First-principles data

formula, space group, functional, largest principal component of the Born dynamical charge on scandium [e]
Ba3 Ir1 O9 Sc2, No. 164, derived from Berry phases for the Born charges (r2SCAN), 6.32